Computed values

Ta-Nb-Mo-Mn compound TaNbMoMn (P4mm, #99); PET-OMat-S (machine-learned potential); formation energy from the elements: -0.1 eV atom⁻¹